RaPbSe2 (R-3m) / DFT-PBEsol / formation energy from the elements: -1.19 eV per atom
TiTa2W3 (P-3m1) / DFT (LDA) (remark: doubtful: it includes the strain energy of another functional's geometry) / formation energy from the elements: -0.05 eV per atom
Ge3Sb2S6 (R3m) / rVV10 / formation energy from the elements: -0.34 eV per atom
MoRuAg (I4mm) / DFT-HSE06 / formation energy from the elements: 0.38 eV per atom
BeMgSn2Sb4 (I-42m) / PET-OMat-S+D3(BJ) (machine-learned potential) / formation energy from the elements: 0.01 eV per atom
ordered W0.5Mo0.5N (Amm2) / DFT-PBEsol / formation energy from the elements: -0.41 eV per atom
YTeF (P-6m2) / DFT-r2SCAN / formation energy from the elements: -2.89 eV per atom
InSb3Se2Te4 (R3m) / vdW-DF-cx (remark: doubtful: it includes the strain energy of another functional's geometry) / formation energy from the elements: -0.24 eV per atom
MgYInCu (F-43m) / PET-OMat-S (machine-learned potential) / formation energy from the elements: -0.28 eV per atom
Al2InGaN4 (Amm2) / DFT (LDA) / formation energy from the elements: -1.01 eV per atom
CsRb3Ni2O4 (Amm2) / DFT-r2SCAN / formation energy from the elements: -1.30 eV per atom
TlSnSe3 (P-31m) / DFT (LDA) / formation energy from the elements: -0.15 eV per atom